Computed values

- diamond-cubic germanium, substitutional Ca (Ca_Ge): r2SCAN QTAIM charge of the Ca atom with the defect in the 0 charge state 1.35 e, QTAIM charge of the Ca atom with the defect in the -2 charge state 1.35 e
- CaF2(111) slab, top Ca atom (originally bonded to 7 F) carrying 1 CH3 (the surface has 1 F fewer), surface area of 1.52 nm² per cell: r2SCAN+rVV10 Bader net atomic charge (NAC) of Ca 1.68 e, total Bader charge of the ligands -0.78 e, outward displacement of the Ca atom 0.00 Å, shortest bond length between the Ca atom and the surface 2.34 Å, residual coordination number of the Ca atom to the surface 6